Simulation summary

formula & system & theory & remark & result \\
\hline
bare TiN(100) surface & reaction [CHO2]* + Mo(CO)6 → [CHO2]Mo(CO)5* + CO at a full inhibitor layer of HCOOH (bound by HCOOH → CHO2* + ½ H2; 5.6 per nm²), lateral cell area: 1.78 nm² & r²SCAN+rVV10 & not checked against measurements; from a constrained structure, not a true saddle & ΔE‡ relative to the separated reactants 1.45 eV \\
a-HfO2 slab with 6.7 surface OH per nm² & reaction [C6H6N]* + Hf(NO3)4 → NO3* + [C6H6N]Hf(NO3)3 at a full inhibitor layer of aniline (bound by aniline + OH* → C6H6N* + H2O; 4.2 per nm²), lateral cell area: 1.19 nm² & HSE06-D3(BJ)//r²SCAN+rVV10 & not checked against measurements; from a constrained structure, not a true saddle; one patch of a glass that a learned potential made; the true top may be higher & ΔE‡ relative to the separated reactants 1.18 eV \\
amorphous SiO2 with 4.1 OH per nm² & reaction O-H* + Ru(tmm)(CO)3 → O-Ru(CO)3(tmm·H)* (Ru(tmm)(CO)3 = tricarbonyl(trimethylenemethane)ruthenium) at a full inhibitor layer of (dimethylamino)dimethyl(3,3,3-trifluoropropyl)silane (bound by SiMe2(C2H4CF3)(NMe2) + H* → SiC5H10F3* + C2H7N; 2.1 per nm²), 1.45 nm² cell & rev-vdW-DF2//r²SCAN+rVV10 & not checked against measurements; from a constrained structure, not a true saddle; one patch of a glass that a learned potential made; the slab has a lower form & ΔE‡ relative to the separated reactants 1.10 eV; barrier height measured from the adsorbed state 1.63 eV; shift of the transition-state energy by the inhibitor, inhibited less uninhibited surface, each at its best site 0.86 eV \\
pristine Cu(111) & reaction Ru(tmm)(CO)3 → Ru(tmm)(CO)2* + CO* (Ru(tmm)(CO)3 = tricarbonyl(trimethylenemethane)ruthenium) at a full inhibitor layer of isopropanol (bound by iPrOH → C3H7O* + ½ H2; 3.4 per nm²), lateral cell area: 1.48 nm² & optB88-vdW//r²SCAN+rVV10 & not checked against measurements; the inhibitors move aside, over an unknown barrier; the top may be a constrained point on the way into the layer & ΔE‡ relative to the separated reactants 0.79 eV; shift of the transition-state energy by the inhibitor, inhibited less uninhibited surface, each at its best site 0.83 eV \\
pristine W(110) & reaction [C4H9S]* + HfCp2Me2 → Me* + [C4H9S]Hf(C5H5)2Me (HfCp2Me2 = bis(cyclopentadienyl)dimethylhafnium) at a full inhibitor layer of butanethiol (bound by BuSH → C4H9S* + ½ H2; 6.1 per nm²), less one molecule per cell,, lateral cell area: 1.48 nm² & rev-vdW-DF2//r²SCAN+rVV10 & not checked against measurements; from a constrained structure, not a true saddle; the reference layer relaxed to a lower form & ΔE‡ relative to the separated reactants 4.58 eV; barrier height measured from the adsorbed state 5.09 eV \\
pristine Ru(0001) & reaction Cu(hfac)2 → C10HCuF12O4* + H* (by C-H scission; Cu(hfac)2 = bis(hexafluoroacetylacetonato)copper) at a full inhibitor layer of (dimethylamino)trimethylsilane (bound by SiMe3(NMe2) → SiC5H14N* + ½ H2; 1.9 per nm²), lateral cell area: 1.57 nm² & rev-vdW-DF2//r²SCAN+rVV10 & not checked against measurements; an unconfirmed saddle; the inhibitors move aside, over an unknown barrier & ΔE‡ relative to the separated reactants -0.16 eV; shift of the transition-state energy by the inhibitor, inhibited less uninhibited surface, each at its best site 3.08 eV \\